TiSi2 in Fddd, free-standing 0.62 nm thick (010) film, with a the shortest axis and c the longest, 9 atomic layers, both faces Si-terminated and cut 0.72 Å above the next Ti layer, with 4.9 F atoms/nm² adsorbed in an ordered layer on the top face, 300 K, current along [10-1] by PBEsol on rescaled r²SCAN geometries (remark: not checked against measurements) => Sharvin conductance per unit width with E_F shifted by -0.2 eV 3.07 G₀/nm, Sharvin conductance per unit width with E_F shifted by -0.1 eV 2.37 G₀/nm, Sharvin conductance per unit width with E_F shifted by +0.1 eV 2.49 G₀/nm, Sharvin conductance per unit width with E_F shifted by +0.2 eV 3.24 G₀/nm
Mo3Si in Pm-3n, #223, free-standing 0.74 nm thick (111) film, 11 atomic layers thick, Si-terminated top and bottom, current in the [1-21] direction at 300 K by r²SCAN (remark: not checked against measurements) => Sharvin conductance per unit width with E_F shifted by -0.2 eV 3.81 G₀/nm, Sharvin conductance per unit width with E_F shifted by -0.1 eV 3.28 G₀/nm, Sharvin conductance per unit width with E_F shifted by +0.1 eV 1.96 G₀/nm, Sharvin conductance per unit width with E_F shifted by +0.2 eV 1.88 G₀/nm
Ta2N in P-3m1, #164, free-standing 2.94 nm thick (0001) film, slab of 18 atomic planes cleaved to leave Ta 1.26 Å above the underlying N plane on each face, conduction along [11-20] at 300 K by PBEsol + non-self-consistent spin-orbit coupling on rescaled r²SCAN geometries (remark: not checked against measurements) => Sharvin conductance per unit width with E_F shifted by -0.2 eV 22.9 G₀/nm, Sharvin conductance per unit width with E_F shifted by -0.1 eV 20.2 G₀/nm, Sharvin conductance per unit width with E_F shifted by +0.1 eV 20.9 G₀/nm, Sharvin conductance per unit width with E_F shifted by +0.2 eV 21.4 G₀/nm
Co in P6_3/mmc, #194, free-standing 1.1 nm thick (11-20) film, 9-monolayer film, J ∥ [1-100], 300 K by GGA-PBEsol (remark: not checked against measurements; a lower magnetic state may have been missed) => Sharvin conductance per unit width with E_F shifted by -0.2 eV 11.0 G₀/nm, Sharvin conductance per unit width with E_F shifted by -0.1 eV 11.2 G₀/nm, Sharvin conductance per unit width with E_F shifted by +0.1 eV 11.1 G₀/nm, Sharvin conductance per unit width with E_F shifted by +0.2 eV 11.7 G₀/nm
TaSi2 in P6_222, #180, free-standing 1.09 nm thick (0001) film, 5-monolayer film, J ∥ [11-20], 300 K by RPBE on rescaled r²SCAN geometries (remark: not checked against measurements) => Sharvin conductance per unit width 9.49 G₀/nm, conductance per unit cross-section in the ballistic limit 0.666 ×10¹⁵ S/m², bulk-normalized ballistic conductance per area 1.80, electrical conductivity normalized to the bulk value for the same constant relaxation time 1.49
TiSi in Pnma, free-standing 0.91 nm thick (010) film, 5 atomic layers, 300 K, current along [100] by RPBE on rescaled r²SCAN geometries (remark: not checked against measurements; very sensitive to the Fermi level) => Sharvin conductance per unit width 1.48 G₀/nm, conductance per unit cross-section in the ballistic limit 0.125 ×10¹⁵ S/m², bulk-normalized ballistic conductance per area 0.515, electrical conductivity normalized to the bulk value for the same constant relaxation time 0.236
PtSi in Pnma, #62, free-standing 0.84 nm thick (100) film, slab of 12 atomic planes cleaved to leave Si 0.96 Å above the underlying Pt plane on each face, conduction along [001] at 300 K by PBEsol + non-self-consistent spin-orbit coupling on rescaled r²SCAN geometries (remark: not checked against measurements) => Sharvin conductance per unit width with E_F shifted by +0.2 eV 3.73 G₀/nm
HfN in Fm-3m, free-standing 1.12 nm thick (110) film, 7 atomic layers, 300 K, current along [001] by RPBE on rescaled r²SCAN geometries (remark: not checked against measurements) => Sharvin conductance per unit width 11.3 G₀/nm, conductance per unit cross-section in the ballistic limit 0.775 ×10¹⁵ S/m², bulk-normalized ballistic conductance per area 0.744, electrical conductivity normalized to the bulk value for the same constant relaxation time 0.540, majority-spin ballistic conductance fraction G_maj/(G_maj + G_min) 50 %
WSi2 in I4/mmm, free-standing 1.14 nm thick (110) film, 5 atomic layers, with 5.6 H atoms/nm² adsorbed in an ordered layer on the top face, 300 K, current along [1-10] by r²SCAN (remark: not checked against measurements) => Sharvin conductance per unit width with E_F shifted by -0.2 eV 7.18 G₀/nm, Sharvin conductance per unit width with E_F shifted by -0.1 eV 5.84 G₀/nm, Sharvin conductance per unit width with E_F shifted by +0.1 eV 6.16 G₀/nm, Sharvin conductance per unit width with E_F shifted by +0.2 eV 6.15 G₀/nm
ZrSi2 in Cmcm, #63, free-standing 3.22 nm thick (010) film, slab of 21 atomic planes cleaved to leave Si 2.14 Å above the underlying Zr plane on each face, conduction along [100] at 300 K by RPBE on rescaled r²SCAN geometries (remark: not checked against measurements) => Sharvin conductance per unit width 14.9 G₀/nm, conductance per unit cross-section in the ballistic limit 0.356 ×10¹⁵ S/m², bulk-normalized ballistic conductance per area 1.04, electrical conductivity normalized to the bulk value for the same constant relaxation time 0.876
WC in P-6m2, free-standing 0.71 nm thick (0001) film, 5 atomic layers, both faces W-terminated, with 6.8 N atoms/nm² adsorbed in an ordered layer on the top face, 300 K, current along [1-100] by PBEsol on rescaled r²SCAN geometries (remark: not checked against measurements) => Sharvin conductance per unit width 6.27 G₀/nm, conductance per unit cross-section in the ballistic limit 0.687 ×10¹⁵ S/m², bulk-normalized ballistic conductance per area 2.27, electrical conductivity normalized to the bulk value for the same constant relaxation time 2.00, ballistic conductance normalized to the clean-film value in the same crystallographic direction 1.10
Au in Fm-3m, #225, free-standing 1.19 nm thick (111) film, 5 atomic planes, ordered array of 6.8 O adatoms per nm² on the upper surface, at 300 K, current flow in the [1-21] direction by PBEsol + non-self-consistent spin-orbit coupling on rescaled r²SCAN geometries (remark: not checked against measurements; partly reconstructed from the ideal cut) => Sharvin conductance per unit width with E_F shifted by -0.2 eV 9.73 G₀/nm, Sharvin conductance per unit width with E_F shifted by -0.1 eV 9.65 G₀/nm, Sharvin conductance per unit width with E_F shifted by +0.1 eV 9.14 G₀/nm, Sharvin conductance per unit width with E_F shifted by +0.2 eV 9.31 G₀/nm
Ru2Al3 in I4/mmm, #139, free-standing 0.22 nm thick (110) film, 1-atomic-layer slab, [1-10] transport direction, 300 K by r²SCAN (remark: not checked against measurements; magnetic here, unlike the bulk, perhaps spuriously) => Sharvin conductance per unit width 4.14 G₀/nm, conductance per unit cross-section in the ballistic limit 1.48 ×10¹⁵ S/m², bulk-normalized ballistic conductance per area 2.87, electrical conductivity normalized to the bulk value for the same constant relaxation time 3.50, relative contribution of the higher-conductance spin channel to the ballistic conductance 50 %
Cu3Al in Pmmn, #59, free-standing 1.16 nm thick (010) film, [100] transport at 300 K, Al/Cu-terminated on both sides, 9 atomic layers, axes chosen so that a is shorter than b by RPBE on rescaled r²SCAN geometries (remark: not checked against measurements) => Sharvin conductance per unit width with E_F shifted by -0.2 eV 14.6 G₀/nm, Sharvin conductance per unit width with E_F shifted by -0.1 eV 14.2 G₀/nm, Sharvin conductance per unit width with E_F shifted by +0.1 eV 13.3 G₀/nm, Sharvin conductance per unit width with E_F shifted by +0.2 eV 13.2 G₀/nm
OsSi in Pm-3m, #221, free-standing 3.09 nm thick (100) film, 21 atomic layers thick, Si-terminated top and bottom, current in the [011] direction at 300 K by RPBE on rescaled r²SCAN geometries (remark: not checked against measurements; functionals differ widely on its moments) => Sharvin conductance per unit width with E_F shifted by -0.2 eV 21.5 G₀/nm, Sharvin conductance per unit width with E_F shifted by -0.1 eV 20.8 G₀/nm, Sharvin conductance per unit width with E_F shifted by +0.1 eV 18.9 G₀/nm, Sharvin conductance per unit width with E_F shifted by +0.2 eV 18.3 G₀/nm
CoSi in P213, free-standing 0.66 nm thick (100) film, 12 atomic layers, both faces Co/Si-terminated and cut 0.87 Å above the next Co/Si layer, with 5.2 Cl atoms/nm² adsorbed in an ordered layer on the top face, 300 K, current along the less conductive in-plane <100> axis by RPBE on rescaled r²SCAN geometries (remark: not checked against measurements; a lower magnetic state may have been missed; functionals differ widely on its moments) => Sharvin conductance per unit width with E_F shifted by -0.2 eV 1.70 G₀/nm, Sharvin conductance per unit width with E_F shifted by -0.1 eV 1.44 G₀/nm, Sharvin conductance per unit width with E_F shifted by +0.1 eV 2.40 G₀/nm, Sharvin conductance per unit width with E_F shifted by +0.2 eV 2.32 G₀/nm
NbP in I4_1md, #109, free-standing 1.84 nm thick (100) film, 11-monolayer film, J ∥ [010], 300 K by r²SCAN (remark: not checked against measurements; magnetic here, unlike the bulk, perhaps spuriously; functionals differ widely on its moments; very sensitive to the Fermi level) => Sharvin conductance per unit width with E_F shifted by -0.2 eV 7.06 G₀/nm, Sharvin conductance per unit width with E_F shifted by -0.1 eV 6.29 G₀/nm, Sharvin conductance per unit width with E_F shifted by +0.1 eV 3.43 G₀/nm, Sharvin conductance per unit width with E_F shifted by +0.2 eV 4.77 G₀/nm
NbAs in I41md, free-standing 4.12 nm thick (001) film, 28 atomic layers, unlike faces with the top one Nb-terminated, 300 K, current along the less conductive in-plane <100> axis by RPBE on rescaled r²SCAN geometries (remark: not checked against measurements) => Sharvin conductance per unit width 8.24 G₀/nm, conductance per unit cross-section in the ballistic limit 0.154 ×10¹⁵ S/m², bulk-normalized ballistic conductance per area 2.87, electrical conductivity normalized to the bulk value for the same constant relaxation time 2.20, majority-spin ballistic conductance fraction G_maj/(G_maj + G_min) 50 %
TaP in I4_1md, #109, free-standing 1.83 nm thick (100) film, 11-monolayer film, J ∥ [010], 300 K by r²SCAN (remark: not checked against measurements; magnetic here, unlike the bulk, perhaps spuriously; functionals differ widely on its moments; very sensitive to the Fermi level) => Sharvin conductance per unit width with E_F shifted by -0.2 eV 6.66 G₀/nm, Sharvin conductance per unit width with E_F shifted by -0.1 eV 5.76 G₀/nm, Sharvin conductance per unit width with E_F shifted by +0.1 eV 3.54 G₀/nm, Sharvin conductance per unit width with E_F shifted by +0.2 eV 4.16 G₀/nm
ScAl in Pm-3m, #221, free-standing 1.43 nm thick (110) film, 6-monolayer film, J ∥ [001], 300 K by RPBE on rescaled r²SCAN geometries (remark: not checked against measurements) => Sharvin conductance per unit width 6.85 G₀/nm, conductance per unit cross-section in the ballistic limit 0.367 ×10¹⁵ S/m², bulk-normalized ballistic conductance per area 0.966, electrical conductivity normalized to the bulk value for the same constant relaxation time 0.890
MoP in P-6m2, #187, free-standing 1.12 nm thick (10-10) film, asymmetric slab of 8 atomic layers, ordered O adlayer of 9.7 atoms/nm² on the P-terminated top surface, T = 300 K, transport along [1-210] by PBEsol + non-self-consistent spin-orbit coupling on rescaled r²SCAN geometries (remark: not checked against measurements) => Sharvin conductance per unit width with E_F shifted by -0.2 eV 7.31 G₀/nm, Sharvin conductance per unit width with E_F shifted by -0.1 eV 7.27 G₀/nm, Sharvin conductance per unit width with E_F shifted by +0.1 eV 7.46 G₀/nm, Sharvin conductance per unit width with E_F shifted by +0.2 eV 7.30 G₀/nm
TaN in Fm-3m, #225, free-standing 0.88 nm thick (100) film, 4-monolayer film, J ∥ [011], 300 K by PBEsol on rescaled r²SCAN geometries (remark: not checked against measurements) => Sharvin conductance per unit width 17.1 G₀/nm, conductance per unit cross-section in the ballistic limit 1.51 ×10¹⁵ S/m², bulk-normalized ballistic conductance per area 0.906, electrical conductivity normalized to the bulk value for the same constant relaxation time 0.795
Al3Hf in I4/mmm, free-standing 1.16 nm thick (101) film, D022 structure, 13 atomic layers, both faces Al-terminated and cut 0.90 Å above the next Al layer, 300 K, current along [010] by RPBE on rescaled r²SCAN geometries (remark: not checked against measurements; partly reconstructed from the ideal cut) => Sharvin conductance per unit width with E_F shifted by -0.2 eV 6.84 G₀/nm, Sharvin conductance per unit width with E_F shifted by -0.1 eV 6.61 G₀/nm, Sharvin conductance per unit width with E_F shifted by +0.1 eV 5.01 G₀/nm, Sharvin conductance per unit width with E_F shifted by +0.2 eV 4.69 G₀/nm
Al3Zr in I4/mmm, #139, free-standing 3.66 nm thick (001) film, D0_23, 25-layer slab, both surfaces Al-terminated, cut 2.14 Å above the underlying Al/Zr layer, T = 300 K, transport along [010] by r²SCAN (remark: not checked against measurements) => Sharvin conductance per unit width 21.3 G₀/nm, conductance per unit cross-section in the ballistic limit 0.451 ×10¹⁵ S/m², bulk-normalized ballistic conductance per area 1.04, electrical conductivity normalized to the bulk value for the same constant relaxation time 0.955